Computed values

r²SCAN predicts that AlCo$_4$Ge$_3$La$_2$ (P$\bar{4}$m2, No. 115) has a La 5d electron count per atom (filled states) of 2.3, a DOS-weighted average of E − E$_F$ over occupied La 5d states of -2.63 eV, a La 4f electron count per atom (filled states) of 0.2, a DOS-weighted average of E − E$_F$ over occupied La 4f states of -1.61 eV, a Co 3d electron count per atom (filled states) of 7.9 and a DOS-weighted average of E − E$_F$ over occupied Co 3d states of -1.85 eV.
r²SCAN gives Ag$_2$Al$_3$NiScZr$_2$ (Amm2, No. 38) a ΔH$_f$ of -0.44 eV/atom.
r2SCAN+rVV10 gives LaSe$_2$ (I4/mmm, No. 139) a Se–Se nearest-neighbor distance of 2.98 Å and a NN La–Se separation of 3.08 Å.
r²SCAN gives Pd5AlGe (P4/mmm) a ΔH$_f$ of -0.59 eV/atom.
r²SCAN predicts that Au$_6$ScY$_5$ (Immm, No. 71) has a maximum ρλ over the transport axes of 14.7 ×10⁻¹⁶ Ω m².
HSE06 predicts that FeO$_2$Pt (R$\bar{3}$m, No. 166) has a largest magnitude of the magnetisation integrated over one Fe-centred atomic sphere of 3.99 μB.
r²SCAN gives the 193Ir Mössbauer spectrum of CrIrAl2 (Fm-3m) an Ir Mössbauer isomer shift with respect to iridium metal of 0.10 mm/s and a quadrupolar splitting for Ir of 0.00 mm/s.
r²SCAN gives Au$_2$BaF$_8$ (I$\bar{4}$, No. 82) a VB1–VB2 splitting of 0.00 eV.
r2SCAN+rVV10 gives Cl$_6$Cs$_2$GaY (P2$_1$/c, No. 14) a NN Y–Cl separation of 2.63 Å, a NN Ga–Cl separation of 2.89 Å and a NN Cs–Cl separation of 3.50 Å.
r²SCAN predicts that Rh$_8$W (I4/mmm, No. 139) has an unscreened Drude ħω_p of 5.35 eV, a lowest of the three principal unscreened plasma energies of 5.10 eV, a ħω of the lowest plasmon of 9.85 eV, a Q$_{LSP}$ (−ε′/ε″) at 633 nm of 0.42, a solar energy absorption of an opaque layer of 23 % and a visible transmittance T$_{vis}$ at a film thickness of 10 nm of 8 %.
r²SCAN predicts that Nb2Fe3Zn (P63/mmc) has an unscreened Drude ħω_p of 2.72 eV, a lowest of the three principal unscreened plasma energies of 2.33 eV, a ħω of the lowest plasmon of 19.33 eV, a Q$_{LSP}$ (−ε′/ε″) at 633 nm of 0.11, a solar energy absorption of an opaque layer of 37 % and a visible transmittance T$_{vis}$ at a film thickness of 10 nm of 17 %.
r2SCAN+rVV10 gives NaTlCaCl6 (P-31c) an electron effective mass of 1.50 m_e.